When an In atom (with a share of the trapped electrons; neighbours O at 2.15, 2.16, 2.19 and 2.20 Å; nearest metal Ga at 2.92 Å; 4.7 Å from the defect) at an O vacancy holding one H (charge -1; as H on metal; the missing O was bonded to 2 Ga and 1 Zn; nearest metals Ga at 1.9 Å, Zn at 2.5 Å, Ga at 2.9 Å, Ga at 3.1 Å and In at 3.6 Å) in glassy InGaZnO4 is calculated with r2SCAN (remark: a learned potential made the glass; metals trap two of the electrons, and in HSE06 such forms are almost never as stable as charge +1; includes a lasting rearrangement of the glass), the gain of s electrons in the atom's sphere (relative to the same atom without the defect) is 0.07.